Simulation summary

1. O-covered Ir(111) (0.25 ML, fcc sites, 2×2), N atom (in C3H9AlN; bonded to 3 C and Al) of reacted AlH3(NMe3) (split into C3H11AlN (on Ir and O) and H (on Ir)), 0.98 nm⁻² coverage: r²SCAN on r²SCAN+rVV10 geometries (remark: other products may be lower; the hole is probably overscreened in this small cell) net Bader charge of the core-ionized nitrogen atom, core-hole charge included -1.21 e, adsorbate Bader electron gain in the core-hole state (overstates charge transfer) 0.35
2. missing oxygen atom with 2 added hydrogen atoms near the interface of o-Hf₀.₅Zr₀.₅O₂(100) on a-SiO₂, at a depth of 1.8 Å in orthorhombic Hf₀.₅Zr₀.₅O₂, measured from interface 1: DFT-HSE06 (remark: one site in one model; this method missed its lab check) isotropic 91Zr hyperfine parameter at the most spin-polarized atom in charge state -1 52.1 MHz
3. hexagonal molybdenum phosphide (space group #187), zinc interstitial defect (Znᵢ): optB86b-vdW on r²SCAN geometries (remark: not checked against measurements) solution energy of Zn relative to bulk Zn 4.54 eV
4. wurtzite zinc oxide, hydrogen-indium pair (Hᵢ–In_Zn), total magnetization (μB): 1 for q = +1, 0 for q = 0, metastable minimum for q = +1: HISS (remark: one charge is never the lowest (negative U); the pair isn't bound at some charges) mass-weighted structural difference ΔQ = (Σ mi ΔR_i²)^½ between charge states +1 and 0 2.79 amu^½ Å, largest shift in atomic position between the relaxed +1 and 0 charge states 0.32 Å
5. splitting of SiClCH₃* into CH₃* and SiCl* on the Mo₅Si₃(110) surface with silicon as the outermost layer: harmonic transition-state theory on rev-vdW-DF2 (remark: this method missed its lab check on barriers) log10 kf(200 °C) in s⁻¹ -3.5, log10 kf(300 °C) in s⁻¹ -0.7, log10 kf(400 °C) in s⁻¹ 1.3, log₁₀(k_−1/s⁻¹), reverse step, per site with θ = 1 for each reacting adsorbate, T = 300 °C 2.3
6. bcc W Σ5 (310)[001] symmetrical tilt grain boundary with Ti impurity, solute at the W site with the most free volume, 1 atom per 0.79 nm²: DFT-r2SCAN (remark: this method missed its lab check) E_seg vs. substitutional solute in bulk W (E_seg < 0: segregation favored) 0.09 eV
7. the reaction N(CH3)2* → CH3NCH2* + H* on Co/Si-terminated CoSi2(110): rev-vdW-DF2 (remark: not checked against measurements) ΔE_rxn (species adsorbed separately) 0.29 eV
8. the aqueous cleavage of the Ge-Ge bond of GeH(GeH3)2-GeH3 (a cluster model of germanium) by acid hydrolysis with H3O⁺, 3 further explicit waters, etchant at 1 mol/L, dissociative path: B3LYP-D4/C-PCM (remark: this method missed its lab check; ωB97M-V's barriers for Ge and SiGe are far above those from measured etch rates) Gibbs free energy at 25 °C of the upper point relative to the lower point (points taken from the ωB97M-V barrier) 188.7 kJ mol⁻¹
9. hexagonal gallium nitride, germanium-cadmium pair (Ge_Ga–Cd_Ga), charge 0, atom: Ge with 4 N at 1.83 to 1.90 Å, part of the defect: HSE06 ΔSCF on r²SCAN geometries (remark: such values missed their lab check) Ge 2p XPS chemical shift vs. Ge on the Ga site (q = +1) -0.53 eV
10. pristine α-Al₂O₃(0001), F atom (bonded to C; F-C 1.33 Å; one of 3 alike) of intact adsorbed hexafluorobutadiene, 0.73 nm⁻² coverage: PBEsol ΔSCF on r²SCAN+rVV10 geometries (remark: not checked against measurements) F 1s chemical shift referenced to gas-phase C₄F₆, mean of 3 F bonded to C -2.13 eV
11. pristine platinum (111) substrate, F atom (in FN; bonded to N) of reacted NF3 (split into FN (on Pt) and 2 × F (on Pt)), 0.94 nm⁻² coverage: r²SCAN on r²SCAN+rVV10 geometries (remark: other products may be lower) initial-state Bader charge of F (no core hole) -0.29 e, net Bader charge of the core-ionized fluorine atom, core-hole charge included 0.14 e, adsorbate Bader electron gain in the core-hole state (overstates charge transfer) 0.82
12. gas-phase abstraction Ru(acac)3 + CH3 → Ru(CH3C(O)CHC(CH2)O)(acac)2 + CH4, acac: acetylacetonate: transition-state theory with Eckart tunneling on r²SCAN-D4//ωB97X-D3(BJ) (remark: not checked against measurements) log₁₀ of the second-order rate constant (cm³ molecule⁻¹ s⁻¹) in the infinite-pressure limit at 100 °C -15.6, log₁₀ of the second-order rate constant (cm³ molecule⁻¹ s⁻¹) in the infinite-pressure limit at 200 °C -15.3, log₁₀ of the second-order rate constant (cm³ molecule⁻¹ s⁻¹) in the infinite-pressure limit at 300 °C -15.0, log₁₀ of the second-order rate constant (cm³ molecule⁻¹ s⁻¹) in the infinite-pressure limit at 400 °C -14.7